Calculations on Ba2 Ni1 O6 Pt1 (P3̄m1) with r2SCAN+U + SOC (remark: The undoped crystal's own electrons and holes change the coefficient by 10 μV/K or more up to 10¹⁹ per cm³ at 900 K, and the second set's often at heavier doping and lower temperature too. Those values, of which some even have their sign reversed, hang on the gap, and on giving electrons and holes the same relaxation time. HSE06 gives these bands a gap of 2.47 eV; The holes are so heavy that they may hop rather than move in bands, which the calculation assumes) yield an intrinsic carrier density at 600 K of 9e+15 cm^-3 and an intrinsic carrier density at 900 K of 8.6e+17 cm^-3. With r2SCAN + SOC, we obtain for Ge2 La1 Li1 (Pnma) (remark: The undoped crystal's own electrons and holes change the coefficient by 10 μV/K or more up to 10²¹ per cm³ at 300 K, up to 10²¹ at 600 K and up to 10²¹ at 900 K, and the second set's often at heavier doping and lower temperature too. Those values, of which some even have their sign reversed, hang on the overlap, and on giving electrons and holes the same relaxation time. r2SCAN can close a real gap. HSE06 gives these bands no gap) an intrinsic carrier density at 300 K of 8.3e+20 cm^-3, an intrinsic carrier density at 600 K of 8.8e+20 cm^-3 and an intrinsic carrier density at 900 K of 9.9e+20 cm^-3.